AlN3ScY (Imm2) / SevenNet-0 (machine-learned potential) / lowest ω_opt(Γ) (< 0 if imaginary) -212.7 cm-1
Ta3NbO10 (Pm) / LDA / electron band mass 0.54 m0
Bi2Co3In2Pd3 (Pmm2) / GGA-PBEsol / mass density 10.73 g cm⁻³ / mean NN distance 2.528 Å / lattice parameter a 4.386 Å / cell length b 5.299 Å / unit-cell parameter c 7.611 Å / average Pd-site bond length (11 nearest neighbors) 2.834 Å
ordered Si0.5Sn0.5 (P6_3/mmc) / GGA-PBEsol / D(E) averaged from about 0.2 eV below to about 0.2 eV above EF 0.502 states/eV per atom